DFT results

| Crystal | Space group | Functional | Result |
|---|---|---|---|
| Sr$_{2}$Rh$_{3}$O$_{8}$ | C2/m | r2SCAN | number of electrons in occupied 4d states per Rh atom 7.0; occupied Rh 4d band centre relative to the VBM -3.22 eV; number of electrons in occupied 2p states per O atom 4.9; occupied O 2p band centre relative to the VBM -3.70 eV |
| La$_{2}$GaSn$_{8}$ | P4/mmm | r2SCAN | number of electrons in occupied 5d states per La atom 2.4; lanthanum 5d band centre (filled states only, Fermi level at zero) -2.62 eV; number of electrons in occupied 4f states per La atom 0.2; lanthanum 4f band centre (filled states only, Fermi level at zero) -1.29 eV; number of electrons in occupied 4s states per Ga atom 1.5; gallium 4s band centre (filled states only, Fermi level at zero) -5.16 eV |
| Ca$_{2}$Pb | Pnma | r2SCAN | number of electrons in occupied 6s states per Pb atom 1.8; occupied Pb 6s band centre relative to the VBM -8.44 eV; number of electrons in occupied 6p states per Pb atom 4.5; occupied Pb 6p band centre relative to the VBM -1.51 eV |
| Mg$_{4}$Rh$_{2}$Bi$_{5}$ | P2/m | r2SCAN | number of electrons in occupied 4d states per Rh atom 8.8; rhodium 4d band centre (filled states only, Fermi level at zero) -2.23 eV; number of electrons in occupied 6s states per Bi atom 1.9; bismuth 6s band centre (filled states only, Fermi level at zero) -11.01 eV; number of electrons in occupied 6p states per Bi atom 3.5; bismuth 6p band centre (filled states only, Fermi level at zero) -2.87 eV |
| zincospiroffite (Zn$_{2}$Te$_{3}$O$_{8}$) | - | r2SCAN | number of electrons in occupied 2p states per O atom 5.1; occupied O 2p band centre relative to the VBM -2.75 eV |
| FeIr$_{3}$ | I4/mmm | r2SCAN | number of electrons in occupied 3d states per Fe atom 6.5; iron 3d band centre (filled states only, Fermi level at zero) -3.48 eV; number of electrons in occupied 5d states per Ir atom 7.9; iridium 5d band centre (filled states only, Fermi level at zero) -3.63 eV |
| MgAg$_{5}$Au$_{4}$ | P$\bar{1}$ | r2SCAN | number of electrons in occupied 4d states per Ag atom 9.9; silver 4d band centre (filled states only, Fermi level at zero) -4.80 eV; number of electrons in occupied 5d states per Au atom 9.8; gold 5d band centre (filled states only, Fermi level at zero) -4.50 eV |
| C$_{18}$H$_{48}$Si$_{4}$Sn | R3 | r2SCAN+rVV10 | number of electrons in occupied 5s states per Sn atom 1.3; occupied Sn 5s band centre relative to the VBM -5.95 eV; number of electrons in occupied 5p states per Sn atom 2.9; occupied Sn 5p band centre relative to the VBM -0.62 eV; number of electrons in occupied 3p states per Si atom 2.1; number of electrons in occupied 2p states per C atom 3.5 |
| C$_{14}$H$_{20}$BN | P2$_{1}$/m | r2SCAN+rVV10 | number of electrons in occupied 2p states per N atom 3.3; occupied N 2p band centre relative to the VBM -6.19 eV |
| Sr$_{2}$Pt$_{4}$SnSi$_{3}$ | P$\bar{4}$m2 | r2SCAN | number of electrons in occupied 5d states per Pt atom 9.1; platinum 5d band centre (filled states only, Fermi level at zero) -3.94 eV; number of electrons in occupied 5s states per Sn atom 1.4; tin 5s band centre (filled states only, Fermi level at zero) -8.03 eV; number of electrons in occupied 5p states per Sn atom 2.8; tin 5p band centre (filled states only, Fermi level at zero) -3.72 eV |
| Zr$_{2}$Pd$_{9}$Te | P4/mmm | r2SCAN | number of electrons in occupied 4d states per Zr atom 2.7; zirconium 4d band centre (filled states only, Fermi level at zero) -3.25 eV; number of electrons in occupied 4d states per Pd atom 9.3; palladium 4d band centre (filled states only, Fermi level at zero) -3.04 eV; number of electrons in occupied 5s states per Te atom 1.8; tellurium 5s band centre (filled states only, Fermi level at zero) -12.15 eV |
| Mg$_{2}$CdTeSe$_{2}$ | Cmc2$_{1}$ | r2SCAN+rVV10 | number of electrons in occupied 4d states per Cd atom 10; occupied Cd 4d band centre relative to the VBM -7.63 eV; number of electrons in occupied 5s states per Te atom 1.9; occupied Te 5s band centre relative to the VBM -10.03 eV; number of electrons in occupied 5p states per Te atom 5.2; occupied Te 5p band centre relative to the VBM -1.23 eV |